DFT (r2SCAN) gives calcium hafnium oxide (CaHfO3) [Imma] a lattice constant a of 5.702 angstrom, a unit-cell parameter b of 7.955 angstrom and a cell parameter along the c axis of 5.642 angstrom.